Computed values

gaseous YCl3(OH2)⁺, doublet, cation of: aquatrichloroyttrium by ωB97X-D3(BJ) → minimum center–ligand bond length r(Y–Cl) 2.379 angstrom, max. central atom-ligand distance d(Y-Cl) 2.532 angstrom, yttrium–oxygen distance 2.319 angstrom, Cl-Y-Cl bond angle (min.) 63 deg, largest angle subtended at Y by two Cl atoms 126 deg, minimum bond angle θ(Cl–Y–O) 103 deg
gaseous YCl3(NH3)⁺, doublet, cation of: amminetrichloroyttrium by ωB97X-D3(BJ) → minimum center–ligand bond length r(Y–Cl) 2.386 angstrom, max. central atom-ligand distance d(Y-Cl) 2.535 angstrom, yttrium–nitrogen distance 2.429 angstrom, Cl-Y-Cl bond angle (min.) 63 deg, largest angle subtended at Y by two Cl atoms 130 deg, minimum bond angle θ(Cl–Y–N) 107 deg
gaseous YCl2I⁺, doublet, cation of: dichloroiodoyttrium by ωB97X-D3(BJ) → minimum center–ligand bond length r(Y–Cl) 2.353 angstrom, max. central atom-ligand distance d(Y-Cl) 2.424 angstrom, yttrium–iodine distance 2.876 angstrom, angle between two Y–Cl bonds 117 deg, minimum bond angle θ(Cl–Y–I) 70 deg, θ_max(Cl–Y–I) 113 deg
gaseous YCl3(SMe2), name: trichloro(dimethyl sulfide)yttrium by ωB97X-D3(BJ) → minimum center–ligand bond length r(Y–Cl) 2.456 angstrom, max. central atom-ligand distance d(Y-Cl) 2.466 angstrom, yttrium–sulfur distance 2.736 angstrom, Cl-Y-Cl bond angle (min.) 117 deg, largest angle subtended at Y by two Cl atoms 123 deg, minimum bond angle θ(Cl–Y–S) 94 deg